Computed values

PdSn (space group Pnma) (+1.5% uniaxial deformation along [100], cell otherwise fixed) was studied in PET-MAD-S 1.6 (machine-learned potential), where its strain-induced change in total energy equals 1.864 meV atom⁻¹ and its axial stress under uniaxial loading (tensile positive) equals 2.010 GPa.